First-principles data

Co₃Ag₂Cu₂ (I4mm), (100) surface plane, 5.3 Å film / BLYP / magnetic moment 0.8 Bohr magnetons per atom
MgCd5STe5 (P3m1), Bi substituting for S, 1 in 4 / PBEsol+D3(BJ) / net spin magnetisation per cell 1 μB / maximum local spin moment 0.445 μB
BaLa₄FeCu₄O₁₃ (P4/m), neutral Cu-on-La antisite defect, 46-atom cell, from the pure elements / r2SCAN meta-GGA (remark: doubtful) / formation energy 9.0 eV
Mg₄SnSe₅ (Imm2) / DFT (PBEsol) (remark: doubtful) / hole eff. mass (directional harmonic avg.) 2.184 m₀